Calculated properties

r2SCAN gives La3NiPt2Zn3 [P-62m, no. 189] a 11 component of the elastic stiffness tensor in Voigt notation of 100 GPa, a 12 component of the elastic stiffness tensor in Voigt notation of 64.6 GPa, a 13 component of the elastic stiffness tensor in Voigt notation of 76.0 GPa, a 33 component of the elastic stiffness tensor in Voigt notation of 138 GPa and a 44 component of the elastic stiffness tensor in Voigt notation of 38.8 GPa. r2SCAN gives Zr5FeRh2 [Pbam, no. 55] an optical dielectric constant (real part, 633 nm) of 3.5 and an ε2 at 633 nm of 26. r2SCAN predicts that CuMg(SeO3)2 [C2/m] has a 44 component of the elastic stiffness tensor in Voigt notation of 38.9 GPa, a 55 component of the elastic stiffness tensor in Voigt notation of 26.5 GPa, a 66 component of the elastic stiffness tensor in Voigt notation of 22.4 GPa, a 15 component of the elastic stiffness tensor in Voigt notation of 6.8 GPa, a 25 component of the elastic stiffness tensor in Voigt notation of 8.4 GPa and a 35 component of the elastic stiffness tensor in Voigt notation of 16.2 GPa. r2SCAN gives YAg4 [I4/m, no. 87] a reflectance at 450 nm of 56 %, a reflectance at 550 nm of 62 %, a reflectance at 633 nm of 65 % and a reflectance at 650 nm of 65 %.